Computed values

orthorhombic KEuPS₄ (Pnma) by r2SCAN+rVV10 → second-order elastic constant C44 6.8 GPa, second-order elastic constant C55 1.7 GPa, second-order elastic constant C66 14.5 GPa